Simulation summary

| Crystal | Symmetry | Theory | Modulus of rigidity (G) [GPa] | E [GPa] |
|---|---|---|---|---|
| Ti₅N₆ | Cmcm | DFT (r2SCAN) | 155 | 388 |
| Ti₂ReNi₂Ga | P3̄m1 | DFT (PBEsol) | 72 | 193 |
| TaRe2Rh3 | P2/c | DFT (r2SCAN) | 165 | 422 |
| NdPaO₄ | P4/mmm | DFT (r2SCAN) | 78 | 208 |
| HfWC | P3m1 | DFT (r2SCAN) | 124 | 319 |
| Rb₂LiInF₆ | Fm3̄m | DFT (r2SCAN) | 22 | 57 |
| MgNiGa | P4/nmm | DFT (PBEsol) | 17 | 47 |
| Nb₈Fe₁₃Si₃ | P3̄m1 | DFT (r2SCAN) | 103 | 261 |
| Cs₃Ga₉Al₄As₁₀ | Pm3̄ | r2SCAN+rVV10 | 35 | 87 |
| GdSnI₈O₂₃Cl | P1 | r2SCAN+rVV10 | 20 | 52 |
| NaCdInI₂Br₂ | Pnma | DFT (r2SCAN) | 8 | 21 |
| Bi₂₀Se₃ | P3̄m1 | r2SCAN+D4 | 13 | 34 |
| K₂BaAl₃Si₃ | P6₃/mcm | DFT (r2SCAN) | 31 | 75 |
| Zn₁₃AlO₁₄ | P3 | DFT (r2SCAN) | 43 | 117 |
| NaMg₂GaTe₄ | Pc | r2SCAN+rVV10 | 9 | 26 |
| Zr₃Ti₂Si₃ | P6₃/mcm | DFT (r2SCAN) | 97 | 236 |
| Ca₂RuN₂ | I4/mmm | DFT (r2SCAN) | 38 | 99 |
| CaHf2N3 | C2/m | DFT (r2SCAN) | 166 | 396 |
| NiZnAs | F4̄3m | r2SCAN+rVV10 | 32 | 88 |
| Tc9Al8Ge10 | Pmm2 | DFT (r2SCAN) | 138 | 333 |
| Zr₅Ir₃Au₇ | Cmcm | DFT (r2SCAN) | 62 | 167 |
| InAlSiTe₄ | I222 | r2SCAN+rVV10 | 14 | 35 |
| Cs₂PdAu₂ | Immm | r2SCAN+rVV10 | 17 | 46 |
| Mg₆NbSb₂N₉ | C2/m | r2SCAN+rVV10 | 137 | 327 |
| CuNi₁₆IrO₁₈ | P312 | r2SCAN+U | 89 | 233 |
| Lu₂CuAl | P4/mmm | DFT (PBEsol) | 45 | 114 |
| Na₃Ga₃Sb₄O₁₂ | I4̄3d | DFT (r2SCAN) | 14 | 37 |
| AlF₃ | P1 | DFT (r2SCAN) | 59 | 125 |
| CaAl₂O₄ | P2₁/m | DFT (r2SCAN) | 83 | 212 |
| Y2GaRhW2O12 | P21 | DFT (r2SCAN) | 90 | 233 |
| Au2Ti4N3 | P-3m1 | DFT (r2SCAN) | 85 | 225 |
| Y₂UN₃ | Immm | DFT (r2SCAN) | 117 | 285 |